crystal	symmetry	method	result
HgAgY2	Fm-3m, no. 225	r2SCAN	N(E_F) with SOC 0.79 per eV per atom
AlNiAu2	P4/mmm, no. 123	r2SCAN	ratio of absorption cross-section to particle volume for a small sphere suspended in water at wavelengths of 400 to 700 nm 13 μm²/μm³; ratio of absorption cross-section to particle volume for a small sphere suspended in water at wavelengths of 700 to 1350 nm 6.0 μm²/μm³
Cs2Li3GaO4	Ibam	GW (G0W0 from r²SCAN)	calculated smallest direct gap 6.63 eV; Z_VBM 0.78; Z factor at the conduction band edge 0.84; calculated band gap including spin-orbit coupling 6.62 eV; calculated min. direct gap (incl. SOC) 6.62 eV
Cr3Ni2N	P4132	r2SCAN	average net Bader charge per Cr atom 0.91 e; average net Bader charge per Ni atom -0.57 e; average net Bader charge per N atom -1.60 e